## cubic AlSb (110)/orthorhombic Ta3N5 (001) junction
r2SCAN+rVV10 with HSE06 band edges results
valence band offset of the film with respect to the substrate: 1.56 eV
conduction band offset of the film with respect to the substrate: 0.879 eV

## P21 Te2O5(001) on F-43m GaP(110)
r2SCAN+rVV10 with HSE06 band edges results
valence band offset of the film with respect to the substrate: -2.47 eV
conduction band offset of the film with respect to the substrate: -1.34 eV

## I4/mmm Sr2TiO4(001) on Fd-3m Ge(100), fit 3
r2SCAN+rVV10 with HSE06 band edges results
valence band offset of the film with respect to the substrate: -3.38 eV
conduction band offset of the film with respect to the substrate: -0.513 eV

## orthorhombic Bi2Al4O9 (010)/cubic Ge (110) junction, lattice match 2
r2SCAN+rVV10 with HSE06 band edges results
valence band offset of the film with respect to the substrate: -3.13 eV
conduction band offset of the film with respect to the substrate: 0.0572 eV

## cubic TiPtGe (100)/tetragonal Mg2NF (001) junction
r2SCAN+rVV10 with HSE06 band edges results
valence band offset of the film with respect to the substrate: 2.41 eV
conduction band offset of the film with respect to the substrate: 0.241 eV

## hexagonal CdS (10-10)/cubic GaAs (111)A junction, lattice match 2
r2SCAN+rVV10 with HSE06 band edges results
valence band offset of the film with respect to the substrate: -1.32 eV
conduction band offset of the film with respect to the substrate: -0.430 eV

## orthorhombic SrH2 (100)/orthorhombic AlGaN2 (100) [wurtzite (11-20)] junction
r2SCAN+rVV10 with HSE06 band edges results
valence band offset of the film with respect to the substrate: -0.376 eV
conduction band offset of the film with respect to the substrate: -0.555 eV

## cubic Rb2S (110)/cubic GaAs (110) junction
r2SCAN+rVV10 with HSE06 band edges results
valence band offset of the film with respect to the substrate: -1.78 eV
conduction band offset of the film with respect to the substrate: -0.124 eV